Relaxed structures from a DFT study of the reaction BCl* → B* + Cl* (decomposition of an adsorbed fragment; the group's Cl moves to a surface Si atom that is two bonds from its site) bridging the two atoms of one dimer (Si and Si) on otherwise clean Si0.5Ge0.5(001)-2×1, strained to the lattice of Si (−2.0%)

They can include metastable forms and reference structures, such as a clean host or a free molecule. Learned potentials proposed many of the starting structures, and made any amorphous part.

A slab (BClGe55H32Si57), relaxed in r2SCAN+rVV10 with the first 64 atoms held:
146
Lattice="15.3748 0 0 0 15.3748 0 0 0 25" pbc="T T F"
H 1.922 0.803 6.033
H 5.766 0.766 6
H 9.609 0.803 6.033
H 13.453 0.766 6
H 1.922 3.04 6.033
H 9.609 3.04 6.033
H 5.766 3.078 6
H 13.453 3.078 6
H 1.922 4.647 6.033
H 5.766 4.647 6.033
H 9.609 4.61 6
H 13.453 4.61 6
H 1.922 6.884 6.033
H 5.766 6.884 6.033
H 9.609 6.921 6
H 13.453 6.921 6
H 1.922 8.453 6
H 5.766 8.453 6
H 9.609 8.453 6
H 13.453 8.491 6.033
H 13.453 10.728 6.033
H 1.922 10.765 6
H 5.766 10.765 6
H 9.609 10.765 6
H 1.922 12.335 6.033
H 5.766 12.335 6.033
H 9.609 12.297 6
H 13.453 12.335 6.033
H 1.922 14.571 6.033
H 5.766 14.571 6.033
H 9.609 14.609 6
H 13.453 14.571 6.033
Si 1.922 1.922 7.018
Ge 5.766 1.922 7.018
Si 9.609 1.922 7.018
Ge 13.453 1.922 7.018
Si 1.922 5.766 7.018
Si 5.766 5.766 7.018
Ge 9.609 5.766 7.018
Ge 13.453 5.766 7.018
Ge 1.922 9.609 7.018
Ge 5.766 9.609 7.018
Ge 9.609 9.609 7.018
Si 13.453 9.609 7.018
Si 1.922 13.453 7.018
Si 5.766 13.453 7.018
Ge 9.609 13.453 7.018
Si 13.453 13.453 7.018
Si 0 1.922 8.424
Ge 3.844 1.922 8.424
Si 7.687 1.922 8.424
Ge 11.531 1.922 8.424
Ge 0 5.766 8.424
Si 3.844 5.766 8.424
Ge 7.687 5.766 8.424
Ge 11.531 5.766 8.424
Ge 0 9.609 8.424
Si 3.844 9.609 8.424
Si 7.687 9.609 8.424
Si 11.531 9.609 8.424
Ge 0 13.453 8.424
Ge 3.844 13.453 8.424
Si 7.687 13.453 8.424
Si 11.531 13.453 8.424
Si 7.681 0 9.791
Si 15.328 0.029 9.811
Ge 7.658 3.82 9.837
Si 11.583 3.845 9.837
Ge 15.326 3.812 9.844
Si 3.88 3.865 9.779
Ge 3.845 7.688 9.823
Ge 7.665 7.713 9.848
Ge 11.546 7.717 9.84
Si 15.362 7.686 9.813
Ge 3.864 11.504 9.825
Si 7.694 11.527 9.779
Si 11.543 11.53 9.783
Si 15.363 11.537 9.814
Ge 11.561 15.346 9.86
Ge 3.847 15.373 9.881
Si 1.855 0.032 11.148
Ge 1.973 3.811 11.146
Si 1.881 7.717 11.138
Si 1.901 11.516 11.12
Si 9.614 11.533 11.111
Si 9.576 0 11.152
Ge 9.64 3.797 11.184
Si 9.607 7.707 11.175
Si 13.484 0.015 11.298
Ge 5.722 3.825 11.303
Si 13.433 3.801 11.302
Ge 13.491 7.704 11.296
Ge 5.814 11.533 11.279
Ge 13.454 11.568 11.266
Ge 5.811 15.37 11.325
Ge 5.749 7.689 11.359
Si 1.923 1.896 12.532
Si 9.61 1.866 12.548
Ge 1.918 5.791 12.53
Si 1.904 9.629 12.461
Si 9.565 9.617 12.476
Si 9.585 13.445 12.462
Ge 1.905 13.451 12.495
Ge 9.599 5.8 12.558
Si 13.415 1.912 12.709
Ge 13.522 5.729 12.742
Si 13.536 9.644 12.694
Si 13.491 13.492 12.713
Ge 5.743 1.912 12.821
Ge 5.757 5.736 12.812
Ge 5.74 9.641 12.81
Ge 5.791 13.433 12.814
Ge 11.5 9.641 13.94
Ge 0.03 1.858 14.04
Si 0.111 9.541 14.004
Si 3.668 9.708 14.031
Si 7.808 9.777 14.038
Ge 11.464 13.655 14.006
Ge 11.433 1.867 14.061
Si 3.699 1.996 14.079
Ge 11.492 5.653 14.078
Si 0.102 5.9 14.115
Si 3.743 13.275 14.079
Si 7.845 13.338 14.066
Si 0.045 13.575 14.072
Ge 7.795 2.026 14.157
Ge 7.783 5.546 14.164
Ge 3.761 5.625 14.214
Si 2.801 7.691 14.804
Si 0.943 11.568 14.78
Si 8.729 15.346 14.835
Si 0.95 3.874 14.852
Ge 10.503 11.627 14.88
Ge 2.862 15.313 14.885
Si 8.184 7.719 15.101
Si 10.974 7.691 15.167
Si 10.775 3.772 15.338
Si 0.572 7.756 15.519
Si 8.22 11.537 15.577
Ge 11.003 0.027 15.708
Ge 3.213 11.487 15.664
Ge 0.478 15.373 15.694
Ge 3.211 3.738 15.752
Ge 8.32 3.792 15.864
B 9.548 7.841 16.39
Cl 11.844 3.758 17.136
